First-principles data

At the r²SCAN+D3(BJ) level, Ba3SiS3O2 (Cmm2) shows a CBM effective mass of 0.95 mₑ.

According to mBEEF, the (1 1 0) surface of distrontium divanadate (C2/m, No. 12) (17.6 Å slab) (remark: doubtful: it includes the strain energy of another functional's geometry) has a γ_surf of 0.55 J m-2.

According to r2SCAN, a neutral Si monovacancy (site 2 of 7) in Ir2Pt6GeSi7 (Pm, No. 6) (32-atom supercell) has a near-Fermi-level density of states (DOS, window half-width ≈ 0.4 eV) of 0.233 states/eV per atom.

According to PBEsol, a Cd-on-Li substitution in LiBeSb (Cmc2_1, No. 36) (substituted fraction x = 1/8) has a ΔE_sub of 2.38 eV.

At the PBEsol level, TiNb3C2N2 (I4/mmm) shows a near-Fermi-level density of states (DOS, window half-width ≈ 0.4 eV) of 0.408 states/eV per atom.

At the TM level, NiInSn (F-43m, No. 216) shows a mean atomic volume of 19.1 Å3/atom.

According to HSE06, Pb7HgTe8 (Pmmm, No. 47) has a calculated maximum bandgap in the neighbourhood of the Fermi energy of 0.430 eV and a calculated HOMO-LUMO energy gap ΔE_HL of 0.430 eV.

According to r2SCAN, a neutral In vacancy in Cr6InSi (Pm-3) (32-atom cell) has a near-Fermi-level density of states (DOS, window half-width ≈ 0.4 eV) of 0.757 states/eV per atom.

At the DD-PBE0 level, a Cd-on-Zn substitution in zinc selenogallate (P-42m, No. 111) (x_Cd = 25%) shows a calculated maximum bandgap in the neighbourhood of the Fermi energy of 2.060 eV and a calculated HOMO-LUMO energy gap ΔE_HL of 2.060 eV. In the lab, undoped ZnGa2Se4 (phase not stated) shows a band gap of 2.2 eV (298 K, approximate value).

At the PBEsol+DMFT level, a S-on-F substitution (next to 2 Ni and 1 Zn) in SrNi2ZnF8 (Cmmm, No. 65) (substituted fraction x = 1/32) shows a largest persistent d-electron local moment in the paramagnet of 1.940 μ_B and a maximum instantaneous local moment of a d shell of 1.956 μ_B.

According to PBEsol, LaYCo2 (C2, No. 5) (remark: doubtful: it relaxed to a cell whose proportions differ from the given one's by over 8%) has a near-Fermi-level density of states (DOS, window half-width ≈ 0.4 eV) of 1.184 states/eV per atom.

At the r2SCAN level, a slab model of the (110) surface of Hf4C3N (~11 Å slab cut parallel to {100} of the cubic parent structure, with Ge occupying the outermost C sites) shows a work function φ of 4.44 eV.

According to PET-OMat-S (machine-learned potential), Nb5Te (Cmmm, No. 65) has a softest optical mode frequency at q = 0 (negative if unstable) of 54.41 cm^-1.

At the PBEsol level, the (1 1 1) surface of Rb2WBr6 (Fm-3m, No. 225) (11.9 Å slab) shows a work function φ of 4.16 eV.

According to HSE06, the (10-10) surface of Zr6PdTe2 (P-62m, No. 189) (13.3 Å slab) (remark: doubtful: it includes the strain energy of another functional's geometry) has a γ_surf of 1.42 J m-2.

At the HSE06 level, Li2RaSnSe4 (I-42m, No. 121) shows a calculated energy gap of 2.75 eV.

According to r2SCAN, a neutral Si vacancy in Cu2In2SiS6 (Cc) (44-atom cell, from the pure elements) has an E_form of 3.52 eV.

According to HSE06, a slab model of the (010) surface of RbAg2Cl3 (approximately 8 Å thick, indexed in the ordered unit cell, with Au on the outermost Ag sites) has a CBM depth below vacuum of 3.76 eV.

According to vdW-DF3-opt1, TlAgAlF5 (Imm2, No. 44) (remark: doubtful: the cell and its end members may not have kept one structure) has a ΔH_mix relative to Tl2AlF5 (I4mm) and Ag2AlF5 (I4mm) of 20.12 meV/atom.

According to BLYP, a neutral Mo antisite on the Ti site in TiMoNi2Al4 (Pmm2, No. 25) (32-atom host supercell, chemical potentials taken from the elemental phases) (remark: doubtful: it includes the strain energy of another functional's geometry) has an E_form of 0.49 eV.

At the PBEsol level, the (110) surface of Ag4Cu (C2/c) (8.7 Å film) shows a γ_surf of 1.23 J m-2.

According to LDA, the (0 1 0) surface of carborundum (Amm2, No. 38) (9.4 Å slab) (remark: doubtful: it includes the strain energy of another functional's geometry) has a γ_surf of 2.53 J m-2. Experimentally, SiC (hexagonal, P63mc) has a mean surface energy of 3 J/m².

According to r2SCAN, a neutral N vacancy in Ni3N (P6322) (24-atom cell) has a near-Fermi-level density of states (DOS, window half-width ≈ 0.4 eV) of 0.912 states/eV per atom.

At the r2SCAN level, the (1 1 0) surface of chalcopyrite cadmium silicon diphosphide (10.0 Å slab) shows an ionization potential (IP) of 5.64 eV.

At the r²SCAN+D3(BJ) level, the (1 0 1) surface of NaTlO2 (I4_1/amd, No. 141) (8.5 Å slab) shows a calculated lowest direct bandgap of 1.585 eV.

At the PBEsol+U level, melilite-type Ba2CuGe2O7 shows a net magnetic moment μ of 0.08 Bohr magnetons per atom.

At the MACE-MPA-0 (machine-learned potential) level, Nb4Mo (I4/m, No. 87) shows a Voigt–Reuss–Hill shear modulus of 20.95 GPa, an E_VRH of 60.62 GPa, a single-crystal elastic constant C11 of 270.1 GPa, a single-crystal elastic constant C12 of 188.3 GPa, a single-crystal elastic constant C13 of 123.0 GPa and a single-crystal elastic constant C33 of 306.0 GPa.

According to HISS, the (010) surface of InAl4P2As3 (Cm) (8.0 Å film) (remark: doubtful: it includes the strain energy of another functional's geometry) has a γ_surf of 0.88 J m-2.

According to optB88-vdW, the (10-10) surface of Zr6RuIn (R-3, No. 148) (7.0 Å slab) has a calculated energy gap of 0.00 eV.

At the SOGGA level, a neutral Mg monovacancy (site 1 of 2) in Mg3Hf2TaN6 (C2/m, No. 12) (36-atom supercell) shows a near-Fermi-level density of states (DOS, window half-width ≈ 0.4 eV) of 0.100 states/eV per atom.

At the HSEsol level, a neutral Sb monovacancy (next to 4 Ga) in Ga5Al2As5Sb2 (Cm, No. 8) (42-atom supercell) shows a calculated HOMO-LUMO energy gap ΔE_HL of 0.000 eV and a largest local spin magnetic moment μ_spin of 0.107 μ_B.

At the TASK level, an Ag-on-Ni substitution (next to 4 Mn, 4 Ni and 4 Pt) in Mn3Co2Pt3Ni4 (P4mm, No. 99) (x_Ag = 25%) shows a near-Fermi-level density of states (DOS, window half-width ≈ 0.4 eV) of 0.637 states/eV per atom, a degree of spin polarisation around E_F of -49.96 %, a net magnetic moment of the simulation cell (spin only) of 18.62 μ_B and a largest local spin magnetic moment μ_spin of 4.223 μ_B.